Calculated properties

Q: What does GGA-PBEsol give for IrBaCsH6 (F-43m)?
A: The bulk modulus is 31 GPa.

Task: estimate the MACE-MPA-0 (machine-learned potential) result for Mg3RhAg2 (P-3m1).
Answer: bulk modulus 73 GPa

Q: What does optPBE-vdW give for Mo2Nb (I4/mmm)?
A: The bulk modulus is 228 GPa.

Q: What does GGA-PBEsol give for NiNbTa (Fmmm)?
A: The bulk modulus is 221 GPa.